With LAK on r2SCAN geometries, we obtain for an In atom (neighbours O at 2.05, 2.12, 2.16, 2.29 and 2.44 Å; nearest metal Ga at 2.98 Å; 2.03 Å from the defect) with the most spin in its sphere at an O vacancy (charge +1; the missing O was bonded to 2 In and 2 Ga; nearest metals In at 2.0 Å, Ga at 2.1 Å, Ga at 2.3 Å, In at 2.6 Å and Zn at 2.9 Å) in InGaZnO4 in the amorphous phase (remark: not checked against measurements; a learned potential made the glass; it may ionize in a larger cell; the isotropic part lacks core polarization; this form is never the stable one in HSE06) a Fermi contact term for ¹¹⁵In of 1762 MHz, a principal ¹¹⁵In hyperfine coupling constant of least magnitude of 1703 MHz, a principal hyperfine parameter Aii of ¹¹⁵In (second largest in magnitude) of 1706 MHz and a largest-magnitude principal value of the ¹¹⁵In hyperfine tensor of 1877 MHz. Calculations on a Ga atom (bonded to 4 O; 3.40 Å from the defect) at an O vacancy holding one H (charge -1; as H on metal; the missing O was bonded to 2 Ga and 1 Zn; nearest metals Zn at 1.2 Å, Ga at 1.8 Å, Ga at 2.2 Å, Zn at 3.1 Å and Zn at 3.6 Å) in amorphous In-Ga-Zn-O (In:Ga:Zn = 1:3:2) with HSE06 on r2SCAN geometries (remark: such values missed their lab check; a learned potential made the glass; metals trap two of the electrons, and in HSE06 such forms are almost never as stable as charge +1; includes a lasting rearrangement of the glass) yield a C_Q (e²qQ/h) of ⁷¹Ga of 12.1 MHz. Calculations on a single N_Al defect 4.0 Å beneath the Al-terminated Al3Ti(110) surface (nitrogen relaxes away from the ideal site) with RPBE on rescaled rev-vdW-DF2 geometries (remark: the same calculation in rev-vdW-DF2 missed its lab check on pure metals) yield a formation energy of substitutional N at the Al site relative to NH3(g) − 3/2 H2(g) and Al(s) of 1.55 eV. With LAK ΔSCF on r2SCAN geometries, we obtain for an In atom (with a share of the trapped electrons; neighbours O at 2.13, 2.17, 2.39 and 2.42 Å; nearest metal Zn at 2.63 Å; 2.0 Å from the defect) at an O vacancy (charge 0; the missing O was bonded to 3 In and 1 Zn; nearest metals Zn at 1.5 Å, In at 2.0 Å, In at 2.4 Å, In at 2.7 Å and In at 3.4 Å) in amorphous In-Ga-Zn-O (In:Ga:Zn = 3:1:2) (remark: not checked against measurements; a learned potential made the glass; includes a lasting rearrangement of the glass) an In 3d core-level shift (CLS) from the mean In binding energy in the pristine film of -0.44 eV. Calculations on the NH-covered Si-terminated C49-TiSi2(021) surface (cell axes a < c < b) (lateral cell area: 1.36 nm²) with optB88-vdW//rev-vdW-DF2 (remark: not checked against measurements) yield a ΔEf per adsorbate at 0.7 nm^-2 vs. NH3(g) and H2(g), mean of -0.94 eV, a ΔEf per adsorbate at 2.2 nm^-2 vs. NH3(g) and H2(g), mean of -0.87 eV, a ΔEf per adsorbate at 3.7 nm^-2 vs. NH3(g) and H2(g), mean of -0.82 eV, a ΔEf per adsorbate at 5.9 nm^-2 vs. NH3(g) and H2(g), mean of -0.75 eV and a ΔEf per adsorbate at 7.4 nm^-2 vs. NH3(g) and H2(g), mean of -0.67 eV. With PBE0-D3(BJ) on r2SCAN+rVV10 geometries, we obtain for one N2 molecule in Al2O3 glass (remark: not checked against measurements; a learned potential made the glass; for the intact gas, which may also react with the glass) an insertion energy at the most favorable site (from the gas phase, negative when bound, median across 5 cells) of 0.81 eV. Calculations on Nb on C's site in 3C-SiC (F-43m) (charge +3, Nb relaxed off the site, like an interstitial beside a vacancy, no free-carrier scattering, 1e20 defects/cm³) with HSE06 (partly with r2SCAN force constants) + T-matrix and Boltzmann transport (remark: the same calculation in r2SCAN missed its lab check on dopants that give free carriers; the defect's scattering is probably a little low; may not be converged in the phonon mesh) yield a kL (T = 300 K, boundary scattering length 20 nm) of 24.0 W/mK, a kL (T = 300 K, boundary scattering length 100 nm) of 42.6 W/mK and a kL (T = 300 K, boundary scattering length 1000 nm) of 64.4 W/mK. Calculations on a Ga atom (neighbours O at 1.87, 1.88 and 1.91 Å; nearest metal Ga at 3.19 Å; 1.82 Å from the defect) with the most spin in its sphere at an O vacancy (charge +1; the missing O was bonded to 3 In and 1 Ga; nearest metals Ga at 1.8 Å, In at 2.3 Å, In at 2.6 Å, In at 2.7 Å and Ga at 3.6 Å) in amorphous In-Ga-O with In:Ga = 1:1 with r²SCAN (remark: not checked against measurements; a learned potential made the glass; this method's Ga and In couplings were 30 to 70% too small in two measured radicals; the isotropic part lacks core polarization; this form is never the stable one in HSE06) yield a ⁶⁹Ga isotropic HFC constant of 2379 MHz, a smallest-magnitude principal value of the ⁶⁹Ga hyperfine tensor of 2314 MHz, an intermediate-magnitude principal value of the ⁶⁹Ga hyperfine tensor of 2317 MHz and a largest-magnitude principal value of the ⁶⁹Ga hyperfine tensor of 2507 MHz. Calculations on polar orthorhombic ZrO2 (space group Pca2_1) with 6.25% of the cations replaced by Y and 6.25% by Ta (no applied stress, one quasirandom Zr28Y2Ta2O64 supercell, single-domain homogeneous reversal, Pbcm-mediated, O crossing from one side of the cation planes to the other) with r2SCAN+rVV10 (remark: this method missed its lab check; real films switch at far lower fields) yield an Ec,int from the path's maximum slope, forward direction of 13.8 MV/cm and an intrinsic switching field from the maximum slope of the energy path, backward of 13.9 MV/cm. Calculations on the Ru_W defect 3.1 Å beneath the Si-terminated surface of tetragonal WSi2(112) with r2SCAN+rVV10 on rescaled rev-vdW-DF2 geometries (remark: the same calculation in rev-vdW-DF2 missed its lab check on pure metals) yield a reaction energy ΔE for host + Ru(s) → Ru-substituted host + W(s) of -0.58 eV and a segregation energy relative to the equivalent site 5.1 Å below the surface (negative if this site is favored) of -0.18 eV. Calculations on Zn6 cluster adsorbed on monolayer WSe2 (unreacted adsorbed state) with rev-vdW-DF2 (remark: the same calculation in r2SCAN+rVV10 missed its lab check; a larger cell may hold a lower, longer shape) yield an energy of the heaped or upright form less the flat-lying form of 0.17 eV. With CCSD(T)//PBE0-D3(BJ), we obtain for the gas-phase reaction SiCl3I → SiCl3 + I a DH_298 (bond dissociation enthalpy) of 300.1 kJ/mol. Calculations on Si at the As position (Si(As)) in gallium arsenide (GaAs) (lowest-energy structure taken separately for each charge) with DD-r2SCAN yield an elastic dipole P at charge -1, Fermi level at the valence band maximum, with Pij = P δij (positive for expansion of the host) of -0.3 eV. Calculations on the reaction SiH2SiH2* → 2 SiH2* on Si-terminated tetragonal MoSi2(112) with rev-vdW-DF2 yield a silicon–silicon distance in the transition structure (bond being broken) of 2.71 angstrom, an imaginary frequency of the transition state (magnitude, rigid slab) of 63 cm^-1, a q_ads(TS), net Bader charge of 0.05 e and a ΔZPE‡ (forward) of -0.02 eV. With scalar-relativistic MP2, we obtain for a single gas-phase pair of neutral Ag and Sb atoms (lowest electronic state found, relative to the separated-atom limit) (remark: not checked against measurements) an interatomic potential at 0.7 Å of 1107.4 eV, an interatomic potential at 0.8 Å of 667.9 eV, an interatomic potential at 0.9 Å of 421.1 eV, an interatomic potential at 1 Å of 272.4 eV, an interatomic potential at 1.1 Å of 176.8 eV and an interatomic potential at 1.2 Å of 113.5 eV. With PBE0-D3(BJ), we obtain for gaseous Se(NHMe)2 a Se-N bond distance, center to ligand of 1.831 angstrom, an IAO net atomic charge on the central selenium atom of 0.44 e and a Q_Bader of the central Se of 0.73 e. Calculations on the Si–N bond-breaking reaction between H3PO4 and Si(NHSiH3)F2-NHSiH3 (silicon nitride in the cluster approximation) under aqueous conditions (3 additional explicit water molecules, 1 M etchant, associative mechanism) with r2SCAN-D4/SMD//B3LYP-D4 (remark: this method missed its lab check) yield a Gibbs free energy of the product complex relative to the separated reactants at 25 °C of -42.9 kJ/mol. With HSE06 on r2SCAN geometries, we obtain for a Ga atom (bonded to 4 O; 3.93 Å from the defect) at interstitial H (charge +1; as a hydroxyl; nearest metals Ga at 2.5 Å, Zn at 2.6 Å, In at 2.8 Å, In at 2.8 Å and In at 3.0 Å) in amorphous In-Ga-Zn-O (In:Ga:Zn = 2:2:1) (remark: such values missed their lab check; a learned potential made the glass) a C_Q (e²qQ/h) of ⁷¹Ga of -15.1 MHz. Calculations on gaseous TiF4(PH3) with PBE0-D3(BJ) yield a μ of 3.85 D, a HOMO energy, E_HOMO of -8.94 eV, a theoretical HOMO-LUMO energy gap of 6.38 eV, a vibrational zero-point energy of 93.7 kJ/mol, a standard entropy S° at 298 K of 396 J/(mol K) and a harmonic ν̃ of the most intense IR band of 776 cm^-1. With r2SCAN+SOC, we obtain for ZrRe2 (P63/mmc) (r2SCAN structure) an average Fermi velocity of 3.20 ×10⁵ m/s. Calculations on the gas-phase reaction Ta(NtBu)(NMe2)3 + H2O → Ta(NtBu)(NMe2)2(OH) + HNMe2 with transition-state theory on PBE0-D3(BJ) (remark: not checked against measurements; the reactants first form a complex; the barrier from the reactants' complex may be much higher) yield a log10 of the pseudo-first-order rate coefficient (s⁻¹) at 200 °C under 100 Pa of the co-reactant of 3.1, a log10 of the pseudo-first-order rate coefficient (s⁻¹) at 300 °C under 100 Pa of the co-reactant of 3.0 and a log10 of the pseudo-first-order rate coefficient (s⁻¹) at 400 °C under 100 Pa of the co-reactant of 2.9. With r2SCAN+rVV10//rev-vdW-DF2, we obtain for the surface reaction CH3NH2_ads → CH3_ads + NH2_ads at the Ni/Si-terminated (111) surface of NiSi (remark: the same calculation in rev-vdW-DF2 missed its lab check) an activation barrier relative to the adsorbed reactant of 1.70 eV and an apparent activation energy relative to the gas-phase reactant of 0.00 eV. Calculations on the hydrolysis of the Si–C bond in Si(CH2SiH3)F2-CH2SiH3 (a cluster model of SiC or SiCO) by water in aqueous solution (associative mechanism in pure water, 3 extra explicit H2O, alternative to the lowest-energy path found) with PBE0-D3(BJ)/SMD//B3LYP-D4 (remark: this method missed its lab check) yield an effective activation Gibbs energy at 25 °C (maximum rise above the lowest preceding minimum, reactants included) of 169.2 kJ/mol. With PBEsol ΔSCF on r2SCAN+rVV10 geometries, we obtain for a C atom (bonded to 3 H and O; one of 4 alike) of intact adsorbed Hf(OMe)4 on TiN(111), with a full layer of O in the places of the next N, and H on one O in three (coverage 1.08 per nm²) (remark: its lab check passed, but had no case like this; an idealized termination; the hole is probably overscreened in this small cell) a C 1s core-electron binding energy (CEBE) from EF on a scale anchored to one measured line of 287.45 eV. Calculations on HCOOH* → HCO* + OH* on CH2CHCH2-precovered Rh(111) (3.0 CH2CHCH2/nm²) (lateral cell area: 1.01 nm²) with RPBE//rev-vdW-DF2 (remark: any barrier to entering the layer is left out) yield an apparent activation energy relative to the gas-phase reactant of 1.05 eV. With r²SCAN, we obtain for the Cl-doped (10-12)[1-210] symmetric tilt GB in hcp Ru (X_Ru substitutional at the GB, distance to GB plane 2.2 Å, one X atom per 0.69 nm²) (remark: this method missed its lab check) an E_seg relative to a substitutional site in bulk Ru (negative if bound) of -0.42 eV. With optB88-vdW//rev-vdW-DF2, we obtain for AlF3 on Al/Co-terminated CoAl(110) (remark: the same calculation in rev-vdW-DF2 missed its lab check) a ΔE_ads (negative for stable adsorption) of -1.92 eV and an E_f [reference phases: Al(s), HF(g), H2(g)] of -5.99 eV. Calculations on an O atom (neighbours Ga at 1.88 Å (which has 4 O), Zn at 2.17 Å (4 O), In at 2.20 Å (6 O), In at 2.23 Å (5 O); 2.69 Å from the defect) at an O vacancy (charge +2; the missing O was bonded to 3 In and 1 Ga; nearest metals Ga at 2.1 Å, In at 2.5 Å, In at 2.5 Å, In at 2.7 Å and In at 3.3 Å) in amorphous In-Ga-Zn-O (In:Ga:Zn = 3:1:1) (broadened by 1 eV, energy scale aligned to the experimental peak of ZnO) with r2SCAN with half a core hole (remark: not checked against measurements; a learned potential made the glass) yield an O K-edge σ_abs at peak 1 of 3 of 1.08 Mb, an O K-edge absorption cross section at the 2nd of 3 peaks of 1.01 Mb and a σ_abs at the 3rd of 3 O K-edge peaks of 0.48 Mb. With PBEsol ΔSCF on r2SCAN+rVV10 geometries, we obtain for an N atom (bonded to H and 2 Si, and to Hf of the surface; donating an H bond to O) of intact adsorbed SiMe3(NHSiMe3) on hydroxyl-covered monoclinic HfO2(-111) with OH densities of 2.3 nm⁻² (terminal) and 2.3 nm⁻² (bridging) (adsorbed at an areal density of 0.76/nm²) (remark: its lab check passed, but had no case like this) a N 1s BE (vs. E_vac of the adsorbate-free surface, one-point calibration to experiment) of 403.25 eV. Calculations on N on O's site in amorphous In-Zn oxide (In:Zn = 5:1) (at an O site originally bonded to Zn at 2.07 Å, In at 2.16 Å, In at 2.19 Å, In at 2.33 Å) with HSE06 (remark: a learned potential made the glass; not checked against measurements, and a related check on crystals missed; one site in one model) yield a reaction energy Er for occupying the vacant O site from ½N2 (charge state going from 0 to -1, electron chemical potential at the CBM, negative if downhill) of 0.51 eV and a reaction energy Er for occupying the vacant O site from ½N2 (charge state going from +2 to -1, electron chemical potential at the CBM, negative if downhill) of 2.25 eV. With HISS, we obtain for a Si interstitial (Si(i)) in beta-silicon nitride (P6_3/m) (M_tot = 1 μ_B at q = -3, M_tot = 0 μ_B at q = -4, metastable state at q = -4) (remark: an unsure charge correction; such values missed their lab check) a FWHM at 0 K of the luminescence from hole capture by a centre of charge -4 of 0.57 eV. Calculations on the gas-phase reaction SbH2(iPr) → SbH2 + iPr with a collision-limit estimate on ωB97M(2)//PBE0-D3(BJ) (remark: not checked against measurements) yield a log10 of the upper limit to the high-pressure-limit rate constant (s⁻¹) at 200 °C of -5.5, a log10 of the upper limit to the high-pressure-limit rate constant (s⁻¹) at 300 °C of -1.3 and a log10 of the upper limit to the high-pressure-limit rate constant (s⁻¹) at 400 °C of 1.6.